Calculations on MnTaO<sub>3</sub>F (space group No. 2) with r²SCAN+U yield a mean electron effective mass of 2.70 electron masses.
With HSE06 + SOC, we obtain for tetragonal BaZn<sub>2</sub>As<sub>2</sub> a mean electron effective mass of 0.26 electron masses.
Calculations on Y5O4(TeO3)2Br3 (space group C2/m) with DFT-r2SCAN yield a mean electron effective mass of 1.10 electron masses.
Calculations on ThCdAsN (space group No. 166) with DFT-r2SCAN yield a mean electron effective mass of 0.38 electron masses.
Calculations on CrPSe<sub>4</sub> (space group No. 2) with r²SCAN+rVV10 yield a mean electron effective mass of 1.50 electron masses.
Calculations on LiPbYS<sub>3</sub> (space group No. 12) with DFT-r2SCAN yield a mean electron effective mass of 0.45 electron masses.
Calculations on TlPb2InF8 (space group P2/m) with DFT-r2SCAN yield a mean electron effective mass of 0.97 electron masses.
With DFT-r2SCAN, we obtain for Gd<sub>4</sub>GaSbS<sub>9</sub> (space group No. 41) a mean electron effective mass of 6.30 electron masses.
With r²SCAN+rVV10, we obtain for C<sub>16</sub>H<sub>14</sub>O<sub>4</sub> (space group No. 2) a mean electron effective mass of 8.10 electron masses.
With r²SCAN+U+rVV10, we obtain for Rb2TlMn2Cl7 (space group I4/mmm) a mean electron effective mass of 3.20 electron masses.
Calculations on orthorhombic Bi2AlRb3 (space group No. 72) with r²SCAN+rVV10 yield a mean electron effective mass of 0.11 electron masses.
Calculations on ordered Cs<sub>0.5</sub>K<sub>0.5</sub>CdSb (space group No. 164) with r²SCAN+rVV10 yield a mean electron effective mass of 0.06 electron masses.
With r²SCAN+rVV10, we obtain for Cs3Lu2Cl9 (space group R-3c) a mean electron effective mass of 3.30 electron masses.
With r²SCAN+rVV10, we obtain for C<sub>15</sub>H<sub>23</sub>AlSi (space group No. 2) a mean electron effective mass of 4.50 electron masses.
Calculations on FrAgAu<sub>2</sub>S<sub>2</sub> (space group No. 12) with r²SCAN+rVV10 yield a mean electron effective mass of 0.35 electron masses.
Calculations on CaYAgTe2S (space group Cmcm) with r²SCAN+rVV10 yield a mean electron effective mass of 0.60 electron masses.
Calculations on AlF<sub>3</sub> (space group No. 63) with DFT-r2SCAN yield a mean electron effective mass of 0.59 electron masses.
Calculations on C<sub>6</sub>H<sub>6</sub>Br<sub>2</sub>O<sub>3</sub> (space group No. 15) with r²SCAN+rVV10 yield a mean electron effective mass of 3.70 electron masses.
Calculations on C<sub>6</sub>H<sub>4</sub>N<sub>2</sub>O<sub>2</sub>S (space group No. 14) with r²SCAN+rVV10 yield a mean electron effective mass of 9.10 electron masses.
With DFT-r2SCAN, we obtain for Tb2Hf2O5S2 (space group I4/mmm) a mean electron effective mass of 0.57 electron masses.
With DFT-r2SCAN, we obtain for K2OsO4 (space group C2/m) a mean electron effective mass of 24.00 electron masses.
With DFT-r2SCAN, we obtain for Cs<sub>2</sub>Pt(CN)<sub>4</sub>Br<sub>2</sub> (space group No. 15) a mean electron effective mass of 4.60 electron masses.
With r²SCAN+rVV10, we obtain for PtGa<sub>2</sub>Cl<sub>8</sub> (space group No. 12) a mean electron effective mass of 6.80 electron masses.
With r²SCAN+U, we obtain for scheelite ErCrO<sub>4</sub> a mean electron effective mass of 2.20 electron masses.
With DFT-r2SCAN, we obtain for SrSO<sub>3</sub> (space group No. 11) a mean electron effective mass of 1.10 electron masses.
Calculations on ScRhO3 (space group P21/c) with DFT-r2SCAN yield a mean electron effective mass of 5.30 electron masses.
With DFT-r2SCAN, we obtain for RaHf(PO<sub>4</sub>)<sub>2</sub> (space group No. 12) a mean electron effective mass of 1.00 electron masses.
With r²SCAN+rVV10, we obtain for AlSiPS (space group No. 156) a mean electron effective mass of 0.56 electron masses.
Calculations on AgFe(SeO<sub>4</sub>)<sub>2</sub> (space group No. 12) with r²SCAN+U yield a mean electron effective mass of 9.50 electron masses.
Calculations on La<sub>2</sub>CuGaSe<sub>5</sub> (space group No. 36) with r²SCAN+rVV10 yield a mean electron effective mass of 0.34 electron masses.
With r²SCAN+rVV10, we obtain for Na2PbTeSe (space group Cmcm) a mean electron effective mass of 0.21 electron masses.
With r²SCAN+U+rVV10, we obtain for Rb<sub>2</sub>CaMnI<sub>6</sub> (space group No. 148) a mean electron effective mass of 3.90 electron masses.